crystal & functional & remark & result \\
\hline
HCl/Mo(321) adsorption system & rev-vdW-DF2 & this method missed its lab check; some starts fell apart, so it may be short-lived & ΔE_ads (negative for stable adsorption) -0.41 eV \\
RuCp2 adsorbed on Ru(10-11) & r2SCAN+rVV10//rev-vdW-DF2 & the same calculation in rev-vdW-DF2 missed its lab check & ΔE_ads (negative for stable adsorption) -1.66 eV; E_f [reference phases: Ru(s), CH4(g), H2(g)] 11.70 eV \\